HSE06 hybrid DFT gives W_Hf in ferroelectric orthorhombic hafnium(IV) oxide (charge +1, spin 1/2, about C1 symmetry, nucleus: Hf with 7 O at 2.02 to 2.24 Å, 3.39 Å from the atom with the most spin) (remark: hardly checked against measurements for such a metal; the electron may be partly the host's own; the isotropic part lacks core polarization) a principal ¹⁷⁷Hf hyperfine value (smallest in size) of 12.1 MHz, a principal ¹⁷⁷Hf hyperfine value (middle in size) of 12.6 MHz and a principal ¹⁷⁷Hf hyperfine value (largest in size) of 14.2 MHz.